Simulation summary

Within HSE06@PBE, Ba2HfZrO6 (space group Fm-3m) is found to have a calculated direct band gap of 5.127 eV.
Within r2SCAN, Cd3STe2 (space group Cm) is found to have a calculated direct band gap of 0.709 eV.
Within PBE0, Ta2VNbO10 (space group Amm2) (at 20 GPa) is found to have a calculated direct band gap of 4.058 eV.
KNbO2S (space group P4mm) was studied in HSE06@PBE, where its calculated direct band gap equals 3.182 eV.